Simulation summary

compound & case & theory & remark & reaction energy (electronic) [eV] & reaction free energy at 200 °C with each gas at 1 bar [eV] & reaction free energy at 300 °C with each gas at 1 bar [eV] & reaction free energy at 400 °C with each gas at 1 bar [eV] \\
\hline
reaction Ir(EtCp)(chd)(g) + 39/4 O2(g) → Ir(s) + C6H6(g) + 7 CO2(g) + 11/2 H2O(g) & chd: 1,3-cyclohexadiene & RPBE//rev-vdW-DF2 & this method missed its lab check, putting depositions too far uphill & -40.78 & -42.35 & -42.72 & -43.09 \\
reaction 1/2 [Cu(iPr-amd)]2(g) + 1/4 [Al(CH3)3]2(g) → Cu(s) + 1/2 Al(iPr-amd)(CH3)2(g) + 1/2 CH3CH(CH3)NC(CH3)NC(CH3)CH3(g) + 1/2 CH4(g) & iPr-amd: N,N'-diisopropylacetamidinate & rev-vdW-DF2 & this method missed its lab check, putting depositions too far uphill & -0.88 & -1.57 & -1.70 & -1.83 \\
reaction Ni(acac)2(g) + CH3OH(g) → Ni(s) + 2 Hacac(g) + HCHO(g) & Hacac: acetylacetone (enol), acac: acetylacetonate & optB88-vdW//rev-vdW-DF2 & this method missed its lab check, putting depositions too far uphill & 0.78 & -0.24 & -0.42 & -0.59 \\
reaction Ni(dmap)2(g) + 3/2 [Al(CH3)2Cl]2(g) → NiAl(s) + 1/2 Al(dmap)(CH3)2(g) + 3/2 Al(dmap)Cl2(g) + 5 CH3(g) & dmap: 1-dimethylamino-2-propoxide & optB88-vdW//rev-vdW-DF2 & this method missed its lab check, putting depositions too far uphill & 5.55 & 1.94 & 1.29 & 0.65 \\
the reaction Ni(EtCp)2(g) + Si2H6(g) → NiSi2(s) + EtCpH(g) + cyclo[C(CHCH3)CHCHCHCH](g) + 3 H2(g) & EtCpH: 1-ethylcyclopentadiene & RPBE//rev-vdW-DF2 & this method missed its lab check, putting depositions too far uphill & -1.10 & -2.94 & -3.28 & -3.62 \\